Calculated properties

- amorphous 2:1:1 indium-gallium-zinc oxide, O atom (neighbours Ga at 1.83 Å (which has 4 O), In at 2.09 Å (5 O), In at 2.18 Å (6 O); 2.47 Å from the defect) at an O vacancy with one H 2.6 Å away (charge -1; as H on metal; the missing O was bonded to 3 In; the metals nearest to the vacant site are In at 1.7 Å, In at 1.8 Å, In at 2.3 Å, In at 3.1 Å and Ga at 3.4 Å): LAK on r2SCAN geometries (remark: such values missed their lab check; a learned potential made the glass; it may ionize in a larger cell; metals trap two of the electrons, and in HSE06 such forms are almost never as stable as charge +1) ¹⁷O quadrupole coupling C_Q (eQV_zz/h) 4.53 MHz, quadrupolar asymmetry 0.36